Simulation summary

Crystal & Space group & Case & Functional & Result \\
\hline
tetragonal In$_3$Al$_2$P$_5$ & No. 119 & -1% isotropic strain within the (001) plane & PET-OMat-S (machine-learned potential) & E$_{strain}$ 1.535 meV per atom; mean biaxial stress (tension positive) -1.031 GPa \\
cuprite Cu$_2$O & - & uniaxial [111] strain of +2.25% & N12 & E$_{strain}$ 0.137 meV per atom; applied uniaxial stress (σ > 0 for tension) 0.273 GPa \\
orthorhombic RbLiBr$_2$ & No. 71 & uniaxial [100] strain of +0.75% & r2SCAN & E$_{strain}$ 0.128 meV per atom; applied uniaxial stress (σ > 0 for tension) 0.174 GPa \\
monoclinic Rb$_2$KTlI$_4$ & No. 10 & uniaxial [100] strain of +2.4% & rev-vdW-DF2 & E$_{strain}$ 0.795 meV per atom; applied uniaxial stress (σ > 0 for tension) 0.232 GPa \\
monoclinic SiC & No. 12 & uniaxial [100] strain of -3.6% & PBEsol & E$_{strain}$ 18.01 meV per atom; applied uniaxial stress (σ > 0 for tension) -14.75 GPa \\
monoclinic LaIn$_2$BiTe$_4$ & No. 10 & +1.2% isotropic strain within the (001) plane & PBEsol & E$_{strain}$ 1.082 meV per atom; mean biaxial stress (tension positive) 0.439 GPa \\
zinc-blende BP & No. 216 & uniaxial [001] strain of -2.4% & PET-MAD-S 1.6 (machine-learned potential) & E$_{strain}$ 6.176 meV per atom; applied uniaxial stress (σ > 0 for tension) -7.010 GPa \\
cubic MnCo$_2$Ge & No. 225 & -1.5% isotropic strain within the (001) plane & PET-OMat-S (machine-learned potential) & E$_{strain}$ 3.905 meV per atom; mean biaxial stress (tension positive) -3.391 GPa \\
Cd2Mg2SeTe3 & P3m1 & +4.5% shear strain between [1-100] and [11-20] & PBEsol & E$_{strain}$ 2.566 meV per atom; shear stress 0.572 GPa \\
tetragonal MgInAlSe$_4$ & No. 82 & +1% isotropic strain within the (110) plane & PBEsol & E$_{strain}$ 0.985 meV per atom; mean biaxial stress (tension positive) 0.589 GPa \\
tetragonal GaAl$_2$N$_3$ & No. 139 & -1.6% isotropic strain within the (001) plane & r2SCAN & E$_{strain}$ 6.925 meV per atom; mean biaxial stress (tension positive) -8.169 GPa \\
berndtite (SnS$_2$) & No. 164 & uniaxial [11$\bar{2}$0] strain of -0.8% & r2SCAN+rVV10 & E$_{strain}$ 0.609 meV per atom; applied uniaxial stress (σ > 0 for tension) -1.022 GPa \\